DFT results

* a free-standing (-111) film of 6 cation layers cut from monoclinic (P21/c) HfO2, bare, doped with 1 Ce for Hf per 44 Å² cell, dopants in the outermost cation layer: r2SCAN+rVV10 (remark: not checked against measurements) ⟨ECoN⟩ of Ce 5.2, mean distance from Ce to its bonded neighbours 2.224 Å, mean Bader charge qB of cerium 2.37 e, mean bond-vector change far from the dopant atoms 0.01 Å